Simulation summary

With transition-state theory on optB88-vdW//r2SCAN+rVV10, we obtain for the reaction Hf(NMe2)4 → HfC8H24N4(H)* (in which the surface's O-H bond parts, with what it took from the surface in brackets; Hf(NMe2)4 = tetrakis(dimethylamido)hafnium) at a full inhibitor layer of (dimethylamino)trimethylsilane (bound by SiMe3(NMe2) + H* → SiC3H9* + C2H7N; 2.5 per nm²) on OH-terminated amorphous HfO2 (6.7 OH nm⁻²) (1.19 nm² supercell, gas pressure 10 Pa) (remark: not checked against measurements; one patch of a glass that a learned potential made; with estimated vibrations) a Arrhenius activation energy of the reaction from the adsorbed state (250 °C) of 0.36 eV, a log10 of the rate constant of the reaction from the adsorbed state in s⁻¹ (250 °C) of 7.4 and a log10 of the forward rate per site in s⁻¹, ignoring the reverse reaction (250 °C) of 1.0.

Calculations on the reaction [C2H3O2]* + Ru(dmbd)(CO)3 → [C2H3O2]Ru(dmbd)(CO)2* + CO (Ru(dmbd)(CO)3 = tricarbonyl(2,3-dimethylbutadiene)ruthenium) at a full inhibitor layer of acetic acid (bound by AcOH → C2H3O2* + ½ H2; 6.7 per nm²) on bare Cu(111) (1.48 nm² cell, gas at 10 Pa) with transition-state theory on rev-vdW-DF2//r2SCAN+rVV10 (remark: not checked against measurements; an unconfirmed saddle; with estimated vibrations) yield a Arrhenius activation energy of the reaction from the adsorbed state (250 °C) of 1.97 eV, a log10 of the rate constant of the reaction from the adsorbed state in s⁻¹ (250 °C) of -7.9, a log10 of the reverse rate constant in s⁻¹ (250 °C) of 8.9 and a log10 of the reaction probability per collision (250 °C) of -23.9.